H/Si(100)-(2×1) at one H per dimer atom, reaction MoOF4 → MoOF4* (in which the surface's Si-H bond parts), 1.18 nm² surface unit cell
functional: HSE06-D3(BJ)//r2SCAN+rVV10
remark: r2SCAN+rVV10 missed its lab check on barriers; a higher saddle may lie on the way; a spin crossing wasn't calculated; an electron probably moves on adsorption; its electronic state is in doubt; the path was followed in a higher electronic state
Ea from the adsorbed state: 1.27 eV